First-principles data

* K$_{2}$AgCoH$_{6}$ (P$\bar{3}$m1), neutral native potassium interstitial, 30-atom simulation cell, with respect to the elemental phases: r²SCAN formation energy E$_{f}$ 1.36 eV
* Ba$_{2}$Pt$_{4}$InSn (P$\bar{3}$m1), neutral platinum vacancy (next to 3 In and 3 Pt), 32-atom simulation cell, with respect to the elemental phases: GGA-PBEsol formation energy E$_{f}$ 0.69 eV
* Zr$_{3}$GaC$_{2}$ (P6$_{3}$/mmc): r²SCAN electronic density of states near the Fermi level (within about 0.4 eV) 0.253 states/eV per atom
* LuPtAl (Pnma), (100) slab, 10.0 Å thick film: HSE (remark: doubtful: it includes the strain energy of another functional's geometry) surface energy γ 1.56 J/m²
* BaHOBr (Pnma): HSE ΔH$_{f}$ -2.15 eV atom⁻¹
* Ca$_{2}$Sb$_{2}$O$_{7}$ (Fd$\bar{3}$m), neutral oxygen vacancy (next to 2 Sb), cell size N$_{atoms}$ = 44: r²SCAN average outward relaxation of the first-neighbor shell around the defect -0.143 Å, largest displacement of a host atom 0.174 Å
* Pt, film, in (111) orientation,, around 9 angstroms thick, outermost platinum swapped out for cobalt: GGA-PBEsol average nearest-neighbor distance ⟨d$_{NN}$⟩ 2.540 Å, thickness d from the bottommost to the topmost atom 6.320 Å, shortest interatomic distance between a substituted site and the remainder of the film 2.540 Å
* PbO (Pnma), 2D form, number of layers: 1: rev-vdW-DF2 electron affinity 2.55 eV
* ZrSn$_{3}$S$_{7}$Te (P3m1), neutral sulfur vacancy (site 3 of 7), cell size N$_{atoms}$ = 36: r2SCAN-L electronic density of states near the Fermi level (within about 0.4 eV) 0.193 states/eV per atom
* CaZrIr$_{2}$ (P4/mmm), (110) slab, 9.1 Å thick film: v2-sregTM work function 3.85 eV
* VCuZn$_{6}$ (P4/mmm), neutral zinc on the vanadium site, 32-atom simulation cell, with respect to the elemental phases: BEEF-vdW (remark: doubtful: it includes the strain energy of another functional's geometry) formation energy E$_{f}$ 0.48 eV
* SrAu$_{2}$Al$_{2}$ (I4/mmm): r²SCAN electronic density of states near the Fermi level (within about 0.2 eV) 0.469 states/eV per atom
* ordered Mg$_{0.375}$Cd$_{0.125}$Zn$_{0.5}$O (P3m1), neutral zinc vacancy (site 1 of 4), cell size N$_{atoms}$ = 48: HSE (remark: doubtful) total spin magnetic moment of the cell 2 Bohr magnetons
* Hf2Ti2SSe7 (P3m1): r2SCAN+D3(BJ) ΔH$_{f}$ -1.45 eV atom⁻¹
* Sr2Pd3P3 (Immm): optPBE-vdW electronic density of states near the Fermi level (within about 0.4 eV) 0.383 states/eV per atom
* Cd2SnO4 (Pbam), P substituting for O (5-fold site), 1 in 16: r²SCAN (remark: doubtful: the moment doesn't fit the electron count, so bands are partly filled on this k-mesh) total spin magnetic moment of the cell 0.501 Bohr magnetons, maximum spin magnetic moment on a single atom 0.177 Bohr magnetons